Simulation summary

crystal, case, theory, result
rock salt ZnO with Ca on 41.7% of the cation sites, "stress-free, one quasi-random Zn28Ca20O48 cell", r²SCAN+rVV10, ECN(Zn) 5.2; average bond length of Zn 2.134 angstrom; ECN(Ca) 5.9; average bond length of Ca 2.313 angstrom; ECN(O) 5.2; average bond length of O 2.196 angstrom
rocksalt-structured Zn0.67Mg0.33O with substitutional Sc (12.5% of cation sites) and charge-compensating cation vacancies (6.25% of cation sites), "stress-free, one quasi-random Zn23Mg16Sc6O48 cell", r²SCAN+rVV10, ECN(Zn) 5.5; average bond length of Zn 2.106 angstrom; ECN(Mg) 5.9; average bond length of Mg 2.104 angstrom; ECN(Sc) 5.8; average bond length of Sc 2.101 angstrom
layered hexagonal (held flat) ZnO with Ga on 8.33% of the cation sites and compensating vacancies on 4.17% of the cation sites, "stress-free, one quasi-random Zn42Ga4O48 cell", r²SCAN+rVV10, ECN(Zn) 4.4; average bond length of Zn 2.018 angstrom; ECN(Ga) 4.5; average bond length of Ga 1.917 angstrom; ECN(O) 4.2; average bond length of O 2.007 angstrom